At the LAK on r²SCAN geometries level, an H atom (neighbours Ga at 1.67 Å (which has 3 O), Ga at 1.88 Å (3 O); nearest O at 2.71 and 2.72 Å) at an O vacancy holding one H (charge 0; as H on metal; the missing O was bonded to 3 Ga; nearest metals Ga at 1.8 Å, Ga at 1.9 Å, Ga at 2.8 Å, Ga at 2.9 Å and Zn at 3.4 Å) in amorphous gallium-zinc oxide (5:1 Ga:Zn) (remark: not checked against measurements; a learned potential made the glass; the structure isn't a minimum in HSE06; this form is never the stable one in HSE06) shows a Fermi contact term of the ¹H hyperfine interaction of 74 MHz, a ¹H hyperfine interaction along the principal axis of weakest coupling of 66.0 MHz, a ¹H hyperfine interaction along the principal axis of second-strongest coupling of 66.0 MHz and a ¹H HFCC (largest-magnitude principal component) of 90.0 MHz.
According to HSE06 on r²SCAN geometries, an H atom (neighbours Zn at 1.67 Å (which has 3 O), Zn at 1.68 Å (4 O); nearest O at 2.91 and 2.95 Å) at an O vacancy holding one H (charge 0; as H on metal; the missing O was bonded to 1 In and 2 Zn; nearest metals Zn at 1.8 Å, Zn at 2.2 Å, Zn at 2.8 Å, In at 3.0 Å and Zn at 3.3 Å) in amorphous In-Ga-Zn oxide (In:Ga:Zn = 1:1:2) (remark: not checked against measurements; a learned potential made the glass; it may ionize in a larger cell; this form is never the stable one in HSE06) has a Fermi contact term of the ¹H hyperfine interaction of 24.6 MHz, a ¹H hyperfine interaction along the principal axis of weakest coupling of 22.1 MHz, a ¹H hyperfine interaction along the principal axis of second-strongest coupling of 22.4 MHz and a ¹H HFCC (largest-magnitude principal component) of 29.1 MHz.
At the r2SCAN level, an H atom (neighbours Zn at 1.69 Å (which has 4 O), Ga at 2.18 Å (4 O); nearest O at 2.23 and 2.27 Å) at interstitial H (charge 0; as H on metal; nearest metals Zn at 1.7 Å, Ga at 2.2 Å, Zn at 2.8 Å, Ga at 2.8 Å and Ga at 3.0 Å) in InGaZnO4 in the amorphous state (remark: a learned potential made the glass; this form is never the stable one in HSE06) shows a Fermi contact term of the ¹H hyperfine interaction of 820 MHz, a ¹H hyperfine interaction along the principal axis of weakest coupling of 818 MHz, a ¹H hyperfine interaction along the principal axis of second-strongest coupling of 821 MHz and a ¹H HFCC (largest-magnitude principal component) of 823 MHz.
At the r2SCAN level, an H atom (neighbours Ga at 1.75 Å (which has 4 O), Ga at 1.87 Å (4 O); nearest O at 2.56 and 2.60 Å) at an O vacancy holding one H (charge 0; as H on metal; the missing O was bonded to 2 In and 1 Ga; nearest metals Ga at 1.6 Å, In at 1.8 Å, In at 3.2 Å, Ga at 3.2 Å and Zn at 3.5 Å) in amorphous oxide with a metal composition of In:Ga:Zn = 2:1:2 (remark: not checked against measurements; a learned potential made the glass; this form is never the stable one in HSE06) shows a Fermi contact term of the ¹H hyperfine interaction of 114 MHz, a ¹H hyperfine interaction along the principal axis of weakest coupling of 111 MHz, a ¹H hyperfine interaction along the principal axis of second-strongest coupling of 112 MHz and a ¹H HFCC (largest-magnitude principal component) of 120 MHz.